First-principles data

HfO₂ (hafnium oxide) in Pca2₁, Lu atom occupying a Hf lattice site, net magnetization 1 μB (q = 0), 0 μB (q = -1) by r2SCAN + one-dimensional multiphonon theory with HSE06 coupling (remark: the same atoms are lower as another defect; from an extrapolated curve; near or past the s-wave limit, so it only shows fast capture; such values missed their lab check badly, and real capture can be far faster) → hole capture cross-section σp at 300 K via direct multiphonon emission, defect charge q = -1 before capture 8.7e-16 cm²
InGaZnO₄ (indium gallium zinc oxide) in P2/m, N atom occupying an O lattice site, cation-ordered structure, O site coordinated by 2 Ga + 2 Zn (mean distance 2.03 Å), total magnetic moment 1 μB for q = 0 and 0 μB for q = -1 by HISS + one-dimensional multiphonon theory with HSE06 coupling (remark: such values missed their lab check badly, and real capture can be far faster) → direct non-radiative multiphonon capture cross-section for electrons at 300 K, defect initially in charge state 0 2.3e-15 cm²
β-Si₃N₄, native Si interstitial, overall spin moment 1 μB when the defect charge is -3, 0 μB when it is -4, metastable arrangement when it is -3 by HISS + one-dimensional multiphonon theory with HSE06 coupling (remark: an unsure charge correction; the repulsion is overstated; such values missed their lab check badly, and real capture can be far faster) → direct non-radiative multiphonon capture cross-section for electrons at 300 K, defect initially in charge state -3 1.2e-22 cm²
hexagonal GaN, interstitial Ni atom, net magnetization 2 μB (q = +2), 1 μB (q = +1) by DD-r2SCAN + one-dimensional multiphonon theory with HSE06 coupling (remark: one vibration describes it poorly; other routes probably dominate; such values missed their lab check badly, and real capture can be far faster) → direct non-radiative multiphonon capture cross-section for electrons at 300 K, defect initially in charge state +2 9.8e-22 cm²
diamond cubic Si in Fd-3m, interstitial Zr atom, net magnetization 2 μB (q = +2), 3 μB (q = +1) by HSE06 + one-dimensional multiphonon theory (remark: the spin is unsure; from an extrapolated curve; other routes probably dominate; such values missed their lab check badly, and real capture can be far faster) → hole capture cross-section σp at 300 K via direct multiphonon emission, defect charge q = +1 before capture 1.3e-18 cm², hole capture cross-section σp at 150 K via direct multiphonon emission, defect charge q = +1 before capture 1.9e-19 cm², hole capture cross-section σp at 450 K via direct multiphonon emission, defect charge q = +1 before capture 3.9e-18 cm², direct multiphonon rate coefficient for hole capture at T = 300 K into the defect with initial charge q = +1 2.1e-11 cm³/s, Ea(σp) near 300 K, q = +1 before capture 0.07 eV
4H-SiC, S atom occupying a Si lattice site, Si(k) site, total magnetization 0 μ_B (q = +2) and 1 μ_B (q = +1) by DD-r2SCAN + one-dimensional multiphonon theory with HSE06 coupling (remark: the same atoms are lower as another defect; the carrier changes its orbital on the way; from an extrapolated curve; such values missed their lab check badly, and real capture can be far faster) → direct non-radiative multiphonon capture cross-section for electrons at 300 K, defect initially in charge state +2 3.1e-14 cm²